Calculated properties

[rev-vdW-DF2] the reaction Mo(NH)Cl2* + H* → Mo(NH)Cl* + HCl* on Mo/N-terminated β-Mo2N(001) (remark: the saddle is only one stage's, and another may be higher; DFT didn't follow the whole path): TS Mo···Cl distance (bond cleavage) = 3.17 Å, transition-state Cl–H distance for the bond being formed = 1.32 Å, imaginary frequency of the transition state (magnitude, rigid slab) = 63 cm-1, net atomic Bader charges summed over the adsorbate in the transition state = -0.66 e, ZPE difference between transition state and initial state = 0.06 eV
[rev-vdW-DF2] reaction MoOCl4* + B* → MoOCl3* + BCl* on Mo(110) precovered with 23.2 B per nm², periodic surface cell of 1.12 square nanometres (remark: the barrier may be too high, as the path starts above the reactants' lowest state; DFT didn't follow the whole path): TS Mo···Cl distance (bond cleavage) = 2.29 Å, transition-state Cl–B distance for the bond being formed = 3.32 Å, imaginary frequency of the transition state (magnitude, rigid slab) = 14 cm-1, net atomic Bader charges summed over the adsorbate in the transition state = -1.21 e, ZPE difference between transition state and initial state = 0.00 eV
[rev-vdW-DF2] surface reaction MoOCl4* + Si* → MoOCl3* + SiCl* on the Si-terminated Mo3Si(110) surface: TS Mo···Cl distance (bond cleavage) = 3.46 Å, transition-state Cl–Si distance for the bond being formed = 2.52 Å, imaginary frequency of the transition state (magnitude, rigid slab) = 46 cm-1, net atomic Bader charges summed over the adsorbate in the transition state = -1.80 e, ZPE difference between transition state and initial state = -0.01 eV
[rev-vdW-DF2] splitting of surface-bound MoOCl2 into surface-bound MoOCl and one chlorine adatom on the molybdenum/silicon-terminated (110) face of tetragonal MoSi2 (remark: the saddle has no imaginary mode on a rigid slab): TS Mo···Cl distance (bond cleavage) = 3.31 Å, net atomic Bader charges summed over the adsorbate in the transition state = -1.25 e, ZPE difference between transition state and initial state = -0.02 eV